r2SCAN+U+rVV10 gives copper platinum chloride (CuPtCl₅) in C2/c, monoclinic a reflectivity at 450 nm of 24 %, a reflectivity at 550 nm of 28 %, a reflectivity at 633 nm of 27 % and a reflectivity at 650 nm of 27 %.
r2SCAN predicts that Sr2CaTi3O9 in P4/mmm has an electron eff. mass (ab plane) of 0.67 m0 and an electron effective mass along [001] of 0.73 m0.
r2SCAN predicts that ZrNa₂SiO₅ in P2₁/c, monoclinic has an average QTAIM charge of Na of 0.89 e, an average QTAIM charge of Zr of 2.71 e, an average QTAIM charge of Si of 3.31 e and an average QTAIM charge of O of -1.56 e.
HSE06 gives YAgSi in Pnma a computed energy band gap of 0.00 eV.